NbZrHfTe6 (P3m1, #156), biaxial ε_∥ = -0.8%, (0001) plane by vdW-DF3-opt2 → calculated VBM–CBM gap 0.00 eV
ZnMnBaF6 (P312, #149) by rMS-RPBEl → maximum spin magnetic moment on a single atom 4.632 Bohr magnetons